formula	system	functional	remark	Ge 2p BE shift vs. pristine crystal [eV]	initial-state component of the germanium 2p XPS chemical shift, referenced to the defect-free host [eV]	screening contribution to the Ge 2p binding-energy shift with respect to the pristine crystal [eV]
Ge-I	Ge self-interstitial (Ge_i), at the measured lattice, charge +2, atom: Ge with 10 Ge at 2.60 to 2.91 Å, part of the defect	r2SCAN ΔSCF	such values missed their lab check; one k-point can split like atoms by about 0.3 eV	1.27	1.27	0.00